Simulation summary

When the initial uptake of (2,4-dimethylpentadienyl)(ethylcyclopentadienyl)ruthenium after the inhibitor butanal (100 Pa; a layer with a one-molecule gap in each cell wherever it stays) on bare Ru(0001) surface versus a methylated amorphous SiO2 surface used to model SiOCH, with 2.8 Si-CH3 and 1.4 OH per nm² (precursor at 10 Pa) is calculated with transition-state theory on optB88-vdW//r²SCAN+rVV10 (no better than guessing on published processes) (remark: r2SCAN+rVV10 missed its lab check on sticking probabilities; first steps on ideal surfaces, not a film's selectivity; one patch of a glass that a learned potential made; the limits are for a further step that takes 1 s or no time; the slab may have a lower form; this approach missed its lab check on selectivity; uptake on Ru(0001) may be too high; uptake on SiOCH may be too low), the lower bound on the base-10 logarithm of the uptake rate on Ru(0001) relative to SiOCH at 150 °C is 6.4 and the upper limit of log10 of the uptake rate on Ru(0001) over that on SiOCH at 150 °C is 7.9.